Calculations on the etch step (*Si)(*SiH)2SiH + HCl(g) → (*Si)(*SiH)2SiCl + H2(g) (HCl replacing H) on hydrogen-terminated silicon (110) with one Si-H bond per top-layer atom (supercell cross-section 1.25 nm²) with RPBE//r²SCAN+rVV10 (remark: not checked against measurements; includes a rearrangement after desorption) yield a desorption energy of the gaseous product of -0.99 eV.
With ωB97M-V//r²SCAN+rVV10, we obtain for the reaction O-SiMe3* + Hf(NEtMe)4 → O-Hf(NEtMe)3* + SiMe3(NEtMe) (inhibitor's displacement; following O-H* + SiMe3(NMe2) → O-SiMe3* + HNMe2; the grafted Si is bonded to one O of the surface) on α-cristobalite SiO₂(101) terminated by 4.9 non-geminal single silanol groups per nm² (periodic surface cell, 1.63 nm²) (remark: not checked against measurements; includes a rearrangement after desorption; other bonds change too) a desorption energy of the gaseous product of -0.99 eV.
Calculations on the reaction O-H* + WF6 → O-WF5* + HF (first ligand exchange) on hydroxylated monoclinic HfO2(001), with 7.6 bridging OH per nm² (1.06 nm² cell) with r²SCAN+rVV10 (remark: not checked against measurements; includes a rearrangement after desorption; other bonds change too) yield a desorption energy of the gaseous product of -0.91 eV.
Calculations on the etch step *RuO2Cl + *Cl → RuO2Cl2(g) (the Ru is an adatom, and takes Cl from the terrace) on Ru(0001) with its terrace covered by 1.0 Cl per nm² (1.01 nm^2 surface supercell) with RPBE//r²SCAN+rVV10 (remark: not checked against measurements; a structure isn't fully relaxed) yield a desorption energy of the gaseous product (from its lowest adsorbed form found) of 3.39 eV.